Computed values

Task: estimate the HSE06+D3(BJ)//r2SCAN+rVV10 result for adsorbed Au cluster of size n = 2 on Si(111) whose top Si atoms each carry one H (lowest-energy isomer located, incl. any surface reaction) (remark: the same calculation in r2SCAN+rVV10 missed its lab check; it reacts with the surface, and a lower structure may well be missing).
Answer: energy per atom to break the cluster up completely into isolated adatoms on the surface 1.11 eV